{"compound": "tetragonal ordered Hf0.4Zr0.2Ti0.4N", "space_group": "No. 139", "method": "DFT (r2SCAN)", "volume [A^3/atom]": 11}
{"compound": "rhombohedral TlLaO2 (thallium lanthanum oxide)", "space_group": "No. 166", "method": "r2SCANh", "volume [A^3/atom]": 19}
{"compound": "tetragonal Cu3AlS4 (copper aluminum sulfide)", "space_group": "No. 121", "method": "DFT (r2SCAN)", "volume [A^3/atom]": 18}
{"compound": "Bi2SnS4", "space_group": "Pnma", "method": "DFT (r2SCAN)", "volume [A^3/atom]": 27}